Calculated properties

Formula  Case  Method  Remark  Ground-state IAO charge of N [e]
pseudomorphic Al0.5Ga0.5N on GaN(0001)  N atom (bonded to 1 Al at 1.90 Å and 3 Ga at 1.95 Å; 0.9 Å into the GaN from the interface at the N face (000-1) of GaN) in a stack  HSE06  one small model of the interface; the alloy is an ordered stand-in  -0.91
SiO2/Si3N4  N atom (bonded to 1 H at 1.01 Å and 2 Si at 1.71 to 1.74 Å; 2.9 Å into the amorphous Si3N4 from the interface) in a stack  HSE06  one small model of the interface  -1.03
Si2N2O on Si(001)  N atom (bonded to 2 Si at 1.63 to 1.64 Å with an angle of 153°; 0.0 Å from the defect's centre; 4.5 Å into the amorphous Si2N2O from the interface) at an N dangling bond (backed by two Si) (charge -1; 4.5 Å into the amorphous Si2N2O from the interface) in a stack  HSE06  one small model of the interface  -1.20
Si(001)–Si3N4 interface  N atom (bonded to 2 Si at 1.64 to 1.68 Å with an angle of 130°; 0.2 Å into the amorphous Si3N4 from the interface) in a stack  HSE06  one small model of the interface  -1.14
Si3N4 on the polar faces of Al0.25Ga0.75N  N atom (bonded to 2 Si at 1.72 Å and 1 Ga at 1.89 Å; 4.9 Å from the defect's centre; 1.1 Å into the amorphous Si3N4 from the interface at the metal face (0001) of Al0.25Ga0.75N) at interstitial H (charge -1; 4.9 Å into the amorphous Si3N4 from the interface at the metal face (0001) of Al0.25Ga0.75N) in a stack  HSE06  one small model of the interface  -1.07
bilayer of a-HfO2 on top of a-InGa3Zn2O8  added N atom (bonded to 2 Ga at 1.86 to 1.88 Å, 1 Zn at 2.09 Å and 1 In at 2.16 Å; 6.2 Å into the amorphous InGa3Zn2O8 from the interface) at an O vacancy with added N (charge -1; 6.2 Å into the amorphous InGa3Zn2O8 from the interface) in a stack  HSE06  one small model of the interface; includes a wider rearrangement of the stack  -1.05
amorphous Al2O3 on amorphous Si3N4  N atom (bonded to 1 Si at 1.71 Å and 3 Al at 1.85 to 1.98 Å; 0.6 Å into the amorphous Al2O3 from the interface) in a stack  HSE06  one small model of the interface  -1.14
(0001) GaN capped with Al2SiO5  N atom (bonded to 4 Ga at 1.93 to 1.95 Å; 1.6 Å into the GaN from the interface at the Ga face (0001) of GaN) in a stack  HSE06  one small model of the interface  -0.87